Computed values

When tetragonal CaCu₆Si₂ [P4/mmm] is calculated with PET-OMAD-S (machine-learned potential) (remark: without LO-TO splitting), the top optical phonon is 389 cm⁻¹.
When monoclinic C₁₂H₆Te₆ [C2/c] is calculated with B3LYP, the calculated smallest direct gap is 1.861 eV.
We ran hybrid DFT (HSE06) on tetragonal AgAlKS₄Tl [I-4] and found that its energy of formation is -0.72 eV per atom.
We ran TASK on rhombohedral Bi₂CdS₄ [R-3m] (+1.5% uniaxial strain along [1-100]) and found that its calculated band gap is 1.98 eV.